DFT results

near-interface H_i at the In₀.₅Ga₀.₅As(110)/Al₂O₃ interface, 6.0 Å into the amorphous Al2O3 from interface 2, the lower (110) face of In0.5Ga0.5As against Al2O3, bonded to 1 O at charge +1, bonded to 2 Al at charge -1 by HSE06 (remark: one site in one model; includes a wider rearrangement of the stack; its depth differs with its charge; this method missed its lab check; includes rebonding) => mass-weighted displacement ΔQ between the charge states (+1/-1) 11.2 amu^½ Å
α-quartz SiO₂ (P3₂21), complex formed by interstitial H and a vacancy on the Si sublattice, magnetic moment 1 μB in charge state 0 and 0 μB in charge state -1, metastable configuration in charge states 0 and -1 by DD-r²SCAN => mass-weighted displacement ΔQ between the charge states (0/-1) 3.10 amu^½ Å, largest displacement of an atom between the charge states (0/-1) 0.41 Å
HfZrO4 (Pc), vacancy of O next to interstitial H, on the O site with 2 Hf + 2 Zr neighbours at a mean 2.19 Å, net spin 0 μB at charge -1 and 1 μB at charge -2, in a metastable form at charge -2 by HSE06 => mass-weighted displacement ΔQ between the charge states (-1/-2) 2.55 amu^½ Å, largest displacement of an atom between the charge states (-1/-2) 0.30 Å
rutile SnO2 (P42/mnm), Ag on Sn's site, net spin 2 μB at charge -1 and 1 μB at charge -2 by DD-r²SCAN => mass-weighted displacement ΔQ between the charge states (-1/-2) 1.46 amu^½ Å, largest displacement of an atom between the charge states (-1/-2) 0.16 Å